Calculated properties

formula & system & functional & remark & result \\
\hline
silanol-terminated alpha-quartz SiO$_{2}$(0001) (9.7 OH nm⁻², all geminal) & ordered monolayer of the silanetriol C11H26O3Si (O-H* + R-Si(OH)3 → O-Si(OH)2R* + H2O, R = undecyl) & r2SCAN+rVV10 on rev-vdW-DF2 geometries & not checked against measurements; the silanes aren't cross-linked; a small difference, which magnifies errors; at one density or more, includes a rearrangement of the surface & differential reaction energy per molecule from 3.25 to 4.87 molecules/nm² (negative = favorable) -1.6 eV \\
clean Cu(111) & inhibitor layer of CF3COOH (bound by CF3COOH → C2O2F3* + ½ H2), 1.48 nm² supercell & rev-vdW-DF2//r2SCAN+rVV10 & r2SCAN+rVV10 missed its lab check on layers' densities and losses & reaction energy per newly adsorbed molecule as the surface density rises from 0 to 0.7 molecules/nm² -0.62 eV; reaction energy per newly adsorbed molecule as the surface density rises from 0.7 to 1.3 molecules/nm² -0.68 eV; reaction energy per newly adsorbed molecule as the surface density rises from 1.3 to 2 molecules/nm² -0.66 eV; reaction energy per newly adsorbed molecule as the surface density rises from 2 to 2.7 molecules/nm² -0.65 eV; reaction energy per newly adsorbed molecule as the surface density rises from 2.7 to 3.4 molecules/nm² -0.66 eV; reaction energy per newly adsorbed molecule as the surface density rises from 3.4 to 4 molecules/nm² -0.78 eV \\
bare Mo(110) & inhibitor layer of HCOOH (bound by HCOOH → CHO2* + ½ H2), 1.54 nm² cell & r2SCAN+rVV10 & this method missed its lab check on layers' densities and losses & reaction energy per newly adsorbed molecule as the surface density rises from 5.2 to 6.5 molecules/nm² -2.05 eV \\
clean Ru(0001) & inhibitor layer of diethyl disulfide (bound by Et2S2 → 2 C2H5S*), 1.57 nm² supercell & RPBE//r2SCAN+rVV10 & r2SCAN+rVV10 missed its lab check on layers' densities and losses & reaction energy per newly adsorbed molecule as the surface density rises from 0 to 0.6 molecules/nm² -3.38 eV; reaction energy per newly adsorbed molecule as the surface density rises from 0.6 to 1.3 molecules/nm² -2.93 eV; reaction energy per newly adsorbed molecule as the surface density rises from 1.3 to 1.9 molecules/nm² -2.52 eV; reaction energy per newly adsorbed molecule as the surface density rises from 1.9 to 2.5 molecules/nm² -1.13 eV; reaction energy per newly adsorbed molecule as the surface density rises from 2.5 to 3.2 molecules/nm² 0.85 eV \\
clean W(110) & ordered monolayer of the sulfonic acid C8H18O3S (R-SO3H → RSO3* + ½ H2, R = octyl) & rev-vdW-DF2 & not checked against measurements; a small difference, which magnifies errors & differential reaction energy per molecule from 3.54 to 4.04 molecules/nm² (negative = favorable) -3.6 eV; differential reaction energy per molecule from 4.04 to 4.72 molecules/nm² (negative = favorable) -3.6 eV \\
amorphous HfO$_{2}$ with 6.7×10¹⁴ OH/cm² & inhibitor layer of trimethylamine (bound by NMe3 → NMe3*), 1.19 nm² supercell & HSE06-D3(BJ)//r2SCAN+rVV10 & r2SCAN+rVV10 missed its lab check on layers' densities and losses; one patch of a glass that a learned potential made; this layer may not form & reaction energy per newly adsorbed molecule as the surface density rises from 0 to 0.8 molecules/nm² -1.22 eV \\